{"compound": "dried amorphous SiO₂ surface exposing strained silicon atoms and bearing 1.4 free OH groups per square nanometer", "system": "band of the Si-O stretch of OH bonded to Si (mixed with the motion of the slab's own bonds; one mode per cell) at the reacting site before the step O-H* + HfCl4 → O-HfCl3* + HCl, A_cell = 1.5 nm²", "method": "DFT (PBEsol)", "remark": "such values missed their lab check in r2SCAN+rVV10; one small patch, and a learned potential made the glass", "harmonic vibrational wavenumber ν̃ [1/cm]": 937}
{"compound": "Si(100)-(2×1), with one OH and one H on each dimer, and every OH on the same side of the row", "system": "band of the bend of OH bonded to Si (3 modes per cell) at the reacting site before the step O-H* + HfCl4 → O-HfCl3* + HCl, 1.2 nm² cell", "method": "rev-vdW-DF2", "intensity-weighted band centre (harmonic) [1/cm]": 882}
{"compound": "beta-silicon nitride", "system": "C-C pair (CSi–CSi), charge -4, C1 but nearly Cs symmetry, local vibrational mode: the highest of 5 found about its light atoms, an asymmetric N-C-C stretch", "method": "HSE06 at r²SCAN's lattice", "remark": "the structure may be metastable in r2SCAN; further local modes may be missing", "ω_harm [1/cm]": 2276}
{"compound": "hydroxylated m-HfO₂(1̄11) with 2.3 terminal and 2.3 bridging OH groups per nm²", "system": "band of the Hf-O stretch of OH bonded to Hf (mixed with the torsion of OH bonded to Hf; one mode per cell) at the reacting site before the step OH* + aniline → NHPh* + H2O, A_cell = 1.3 nm²", "method": "DFT (PBEsol)", "remark": "such values missed their lab check in r2SCAN+rVV10", "harmonic vibrational wavenumber ν̃ [1/cm]": 508}